Y2GaTe (R-3m) was studied in PET-MAD-S 1.6 (machine-learned potential), where its bulk modulus K equals 58 GPa.

Mg2ZnCdSn2O8 (Imm2) was studied in DFT-PBEsol, where its bulk modulus K equals 139 GPa.

Within r2SCAN+SOC, TiNb5Sb2 (P-4m2) is found to have a formation energy per atom of -0.37 eV per atom.

CuZnInSe3 (Cm) was studied in HISS, where its computed min. direct gap equals 1.482 eV and its hole effective mass mh* harmonically averaged over directions equals 0.337 m_0.

AlRhF6 (R-3) was studied in DFT-PBEsol, where its bulk modulus K equals 51 GPa.

Within DFT-HSE06, BaLa2Ru (R3m) is found to have a frequency of the lowest Γ-point optical mode (negative values denote imaginary frequencies) of 13.26 1/cm.

Ti2NbGeSi5 (C2) was studied in PET-MAD-S 1.6 (machine-learned potential), where its polycrystalline shear modulus in the Voigt-Reuss-Hill approximation equals 119.3 GPa, its isotropic Young's modulus in the Voigt–Reuss–Hill (VRH) scheme equals 278.8 GPa, its Poisson's ratio (Hill) equals 0.168, its polycrystalline P-wave velocity equals 7.620 km s⁻¹, its isotropic aggregate VS equals 4.813 km s⁻¹ and its Debye temperature (elastic) equals 648.2 K.

ordered Si0.5Ge0.5 (P-6m2) (at a pressure of 1.5 GPa) was studied in PBEsol on HSE06 bands + SOC (remark: doubtful), where its direction-averaged μe at 300 K equals 225.9 cm²/(V s), its electron mobility (⊥ c, 300 K) equals 253.6 cm²/(V s), its c-axis electron mobility at 300 K equals 170.6 cm²/(V s), its hole mobility at 300 K averaged over x, y and z equals 5241 cm²/(V s) and its basal-plane hole mobility at 300 K equals 6719 cm²/(V s).

Within DFT-r2SCAN, orthorhombic zinc silicon nitride (Pna2_1) ([001]–[100] shear strain: +1.8%) is found to have a frequency of the lowest Γ-point optical mode (negative values denote imaginary frequencies) of 145.1 1/cm, a mean high-frequency relative permittivity of 4.795 and a polarization-averaged long-wavelength refractive index of 2.190. In experiments on ZnSiN2 (Pna21), the refractive index is 2.179 (film, at 676.4 nm, in the basal plane, TE min guided mode, assumed to be n_x).

Within DFT-HSE06, NaBe4As3 (R-3m) is found to have a computed min. direct gap of 2.171 eV.

Sr2PtH4 (I4/mmm) was studied in LAK, where its hole effective mass mh* harmonically averaged over directions equals 0.579 m_0.

Within r2SCAN+D3(BJ)-ATM+SOC, Ca4TaNbN6 (C2) is found to have a hole effective mass mh* harmonically averaged over directions of 0.580 m_0.